Formula	System	Theory	Remark	Result
aqueous [Cu(NO3)(OH)]⁻	linear, singlet, ligand bound by 1 O; ligand, in any protonation state: nitrate	ωB97M-V/SMD//B3LYP-D4 with no outer waters	-	HOMO energy -8.774 eV; LUMO energy (may be a diffuse state) 0.784 eV; continuum solvation energy -226.1 kJ/mol; dipole moment (about the center of mass) 3.18 D
OH-terminated amorphous SiO$_2$ (4.1 OH nm⁻²)	RuO4 adsorbed on a full inhibitor layer of acetic acid (bound by AcOH + OH* → C2H3O2* + H2O; 3.4 per nm²), 1.45 nm² cell	r2SCAN+rVV10	one patch of a glass that a learned potential made; the slab has a lower form	shortest distance from the molecule's Ru to an inhibitor's O 3.20 Å; height of the precursor's Ru above the undisturbed layer's top heavy atom -1.0 Å; net Bader charge of the adsorbed molecule -0.02 e